r2SCAN+rVV10 gives the strontium gold antimonide SrAu2Sb2 in P21/m, monoclinic a ratio of absorption cross-section to particle volume for a small sphere suspended in water at wavelengths of 400 to 700 nm of 14 μm²/μm³ and a ratio of absorption cross-section to particle volume for a small sphere suspended in water at wavelengths of 700 to 1350 nm of 6.9 μm²/μm³.

r2SCAN meta-GGA gives the nickel palladium silicide Ni12Pd2Si7 in P-6, hexagonal a ratio of absorption cross-section to particle volume for a small sphere suspended in water at wavelengths of 400 to 700 nm of 18 μm²/μm³ and a ratio of absorption cross-section to particle volume for a small sphere suspended in water at wavelengths of 700 to 1350 nm of 6.1 μm²/μm³.

r2SCAN meta-GGA predicts that intermetallic ZrNiIn2 in Cmcm, orthorhombic has a ratio of absorption cross-section to particle volume for a small sphere suspended in water at wavelengths of 400 to 700 nm of 14 μm²/μm³ and a ratio of absorption cross-section to particle volume for a small sphere suspended in water at wavelengths of 700 to 1350 nm of 4.9 μm²/μm³.

r2SCAN meta-GGA gives intermetallic AgZn6In in Pmm2, orthorhombic a ratio of absorption cross-section to particle volume for a small sphere suspended in water at wavelengths of 400 to 700 nm of 4.7 μm²/μm³ and a ratio of absorption cross-section to particle volume for a small sphere suspended in water at wavelengths of 700 to 1350 nm of 1.9 μm²/μm³.

r2SCAN meta-GGA gives the calcium palladium copper arsenide Ca2PdCu3As4 in P-4m2, tetragonal a ratio of absorption cross-section to particle volume for a small sphere suspended in water at wavelengths of 400 to 700 nm of 21 μm²/μm³ and a ratio of absorption cross-section to particle volume for a small sphere suspended in water at wavelengths of 700 to 1350 nm of 7.8 μm²/μm³.

r2SCAN meta-GGA gives the calcium boride CaB6 in Pm-3m, cubic a ratio of absorption cross-section to particle volume for a small sphere suspended in water at wavelengths of 400 to 700 nm of 2.6 μm²/μm³ and a ratio of absorption cross-section to particle volume for a small sphere suspended in water at wavelengths of 700 to 1350 nm of 0.04 μm²/μm³.

r2SCAN meta-GGA gives intermetallic MnAu4Bi in P4/mmm, tetragonal a ratio of absorption cross-section to particle volume for a small sphere suspended in water at wavelengths of 400 to 700 nm of 17 μm²/μm³ and a ratio of absorption cross-section to particle volume for a small sphere suspended in water at wavelengths of 700 to 1350 nm of 3.5 μm²/μm³.

r2SCAN meta-GGA predicts that Ti4NbSiSb2 in I4/mcm, tetragonal has a ratio of absorption cross-section to particle volume for a small sphere suspended in water at wavelengths of 400 to 700 nm of 15 μm²/μm³ and a ratio of absorption cross-section to particle volume for a small sphere suspended in water at wavelengths of 700 to 1350 nm of 5.5 μm²/μm³.

r2SCAN meta-GGA gives intermetallic Sc4Pt3Zn in R-3m, rhombohedral a ratio of absorption cross-section to particle volume for a small sphere suspended in water at wavelengths of 400 to 700 nm of 28 μm²/μm³ and a ratio of absorption cross-section to particle volume for a small sphere suspended in water at wavelengths of 700 to 1350 nm of 6.2 μm²/μm³.

r2SCAN meta-GGA predicts that the yttrium hafnium phosphide YHfP2 in R-3m, rhombohedral has a ratio of absorption cross-section to particle volume for a small sphere suspended in water at wavelengths of 400 to 700 nm of 13 μm²/μm³ and a ratio of absorption cross-section to particle volume for a small sphere suspended in water at wavelengths of 700 to 1350 nm of 15 μm²/μm³.

r2SCAN meta-GGA predicts that intermetallic Ca5In2 in R-3m, rhombohedral has a ratio of absorption cross-section to particle volume for a small sphere suspended in water at wavelengths of 400 to 700 nm of 27 μm²/μm³ and a ratio of absorption cross-section to particle volume for a small sphere suspended in water at wavelengths of 700 to 1350 nm of 5.5 μm²/μm³.

r2SCAN meta-GGA predicts that YPt3B in P4mm has a ratio of absorption cross-section to particle volume for a small sphere suspended in water at wavelengths of 400 to 700 nm of 12 μm²/μm³ and a ratio of absorption cross-section to particle volume for a small sphere suspended in water at wavelengths of 700 to 1350 nm of 3.0 μm²/μm³.

r2SCAN meta-GGA gives intermetallic SrCaCu in C2/m, monoclinic a ratio of absorption cross-section to particle volume for a small sphere suspended in water at wavelengths of 400 to 700 nm of 56 μm²/μm³ and a ratio of absorption cross-section to particle volume for a small sphere suspended in water at wavelengths of 700 to 1350 nm of 5.5 μm²/μm³.

r2SCAN meta-GGA predicts that the palladium silicide Pd2Si3 in P63/mmc, hexagonal has a ratio of absorption cross-section to particle volume for a small sphere suspended in water at wavelengths of 400 to 700 nm of 16 μm²/μm³ and a ratio of absorption cross-section to particle volume for a small sphere suspended in water at wavelengths of 700 to 1350 nm of 7.8 μm²/μm³.

r2SCAN meta-GGA gives the lanthanum platinum germanide La2Pt3Ge in Fmmm, orthorhombic a ratio of absorption cross-section to particle volume for a small sphere suspended in water at wavelengths of 400 to 700 nm of 16 μm²/μm³ and a ratio of absorption cross-section to particle volume for a small sphere suspended in water at wavelengths of 700 to 1350 nm of 5.6 μm²/μm³.

r2SCAN meta-GGA gives the vanadium chromium germanide VCr5Ge2 in P-4m2, tetragonal a ratio of absorption cross-section to particle volume for a small sphere suspended in water at wavelengths of 400 to 700 nm of 8.8 μm²/μm³ and a ratio of absorption cross-section to particle volume for a small sphere suspended in water at wavelengths of 700 to 1350 nm of 2.6 μm²/μm³.

r2SCAN meta-GGA gives intermetallic RhPd2Pt in P4/mmm, tetragonal a ratio of absorption cross-section to particle volume for a small sphere suspended in water at wavelengths of 400 to 700 nm of 11 μm²/μm³ and a ratio of absorption cross-section to particle volume for a small sphere suspended in water at wavelengths of 700 to 1350 nm of 2.2 μm²/μm³.

r2SCAN meta-GGA predicts that the barium rhodium phosphide BaRhP in P213, cubic has a ratio of absorption cross-section to particle volume for a small sphere suspended in water at wavelengths of 400 to 700 nm of 17 μm²/μm³ and a ratio of absorption cross-section to particle volume for a small sphere suspended in water at wavelengths of 700 to 1350 nm of 6.9 μm²/μm³.

r2SCAN meta-GGA gives Nb2Pd8Ga in Immm a ratio of absorption cross-section to particle volume for a small sphere suspended in water at wavelengths of 400 to 700 nm of 8.7 μm²/μm³ and a ratio of absorption cross-section to particle volume for a small sphere suspended in water at wavelengths of 700 to 1350 nm of 3.1 μm²/μm³.

r2SCAN meta-GGA gives the palladium indium germanide Pd6InGe in P4/mmm, tetragonal a ratio of absorption cross-section to particle volume for a small sphere suspended in water at wavelengths of 400 to 700 nm of 12 μm²/μm³ and a ratio of absorption cross-section to particle volume for a small sphere suspended in water at wavelengths of 700 to 1350 nm of 3.1 μm²/μm³.

r2SCAN+rVV10 predicts that the tin antimonide SnSb in I4mm, tetragonal has a ratio of absorption cross-section to particle volume for a small sphere suspended in water at wavelengths of 400 to 700 nm of 7.4 μm²/μm³ and a ratio of absorption cross-section to particle volume for a small sphere suspended in water at wavelengths of 700 to 1350 nm of 2.9 μm²/μm³.

r2SCAN meta-GGA predicts that the lithium iridium gallium silicide Li4Ir2GaSi in P-4m2, tetragonal has a ratio of absorption cross-section to particle volume for a small sphere suspended in water at wavelengths of 400 to 700 nm of 21 μm²/μm³ and a ratio of absorption cross-section to particle volume for a small sphere suspended in water at wavelengths of 700 to 1350 nm of 3.8 μm²/μm³.

r2SCAN meta-GGA gives the calcium iridium germanide Ca3Ir2Ge4 in C2/m, monoclinic a ratio of absorption cross-section to particle volume for a small sphere suspended in water at wavelengths of 400 to 700 nm of 16 μm²/μm³ and a ratio of absorption cross-section to particle volume for a small sphere suspended in water at wavelengths of 700 to 1350 nm of 6.4 μm²/μm³.

r2SCAN meta-GGA predicts that intermetallic Pt4Cu3Ga2 in C2/m, monoclinic has a ratio of absorption cross-section to particle volume for a small sphere suspended in water at wavelengths of 400 to 700 nm of 21 μm²/μm³ and a ratio of absorption cross-section to particle volume for a small sphere suspended in water at wavelengths of 700 to 1350 nm of 4.9 μm²/μm³.

r2SCAN meta-GGA gives the lanthanum palladium selenide LaPd4Se2 in P42/mnm, tetragonal a ratio of absorption cross-section to particle volume for a small sphere suspended in water at wavelengths of 400 to 700 nm of 16 μm²/μm³ and a ratio of absorption cross-section to particle volume for a small sphere suspended in water at wavelengths of 700 to 1350 nm of 4.0 μm²/μm³.

r2SCAN meta-GGA predicts that BaN2F in Pmmn, orthorhombic has a ratio of absorption cross-section to particle volume for a small sphere suspended in water at wavelengths of 400 to 700 nm of 0.15 μm²/μm³ and a ratio of absorption cross-section to particle volume for a small sphere suspended in water at wavelengths of 700 to 1350 nm of 25 μm²/μm³.

r2SCAN meta-GGA gives intermetallic Ti3Co2Ag in P4/mmm, tetragonal a ratio of absorption cross-section to particle volume for a small sphere suspended in water at wavelengths of 400 to 700 nm of 11 μm²/μm³ and a ratio of absorption cross-section to particle volume for a small sphere suspended in water at wavelengths of 700 to 1350 nm of 6.3 μm²/μm³.

r2SCAN meta-GGA predicts that intermetallic V2Ru3In in P4/mmm, tetragonal has a ratio of absorption cross-section to particle volume for a small sphere suspended in water at wavelengths of 400 to 700 nm of 7.1 μm²/μm³ and a ratio of absorption cross-section to particle volume for a small sphere suspended in water at wavelengths of 700 to 1350 nm of 2.6 μm²/μm³.

r2SCAN meta-GGA gives intermetallic Y6PdZn5 in Immm, orthorhombic a ratio of absorption cross-section to particle volume for a small sphere suspended in water at wavelengths of 400 to 700 nm of 19 μm²/μm³ and a ratio of absorption cross-section to particle volume for a small sphere suspended in water at wavelengths of 700 to 1350 nm of 8.0 μm²/μm³.

r2SCAN+rVV10 gives the strontium silver arsenide Sr2AgAs in Amm2, orthorhombic a ratio of absorption cross-section to particle volume for a small sphere suspended in water at wavelengths of 400 to 700 nm of 14 μm²/μm³ and a ratio of absorption cross-section to particle volume for a small sphere suspended in water at wavelengths of 700 to 1350 nm of 4.9 μm²/μm³.

r2SCAN meta-GGA gives CmAuAl4Ge2 in R-3m a ratio of absorption cross-section to particle volume for a small sphere suspended in water at wavelengths of 400 to 700 nm of 10 μm²/μm³ and a ratio of absorption cross-section to particle volume for a small sphere suspended in water at wavelengths of 700 to 1350 nm of 5.3 μm²/μm³.

r2SCAN+rVV10 predicts that La4SiSeS2 in P2/m, monoclinic has a ratio of absorption cross-section to particle volume for a small sphere suspended in water at wavelengths of 400 to 700 nm of 19 μm²/μm³ and a ratio of absorption cross-section to particle volume for a small sphere suspended in water at wavelengths of 700 to 1350 nm of 17 μm²/μm³.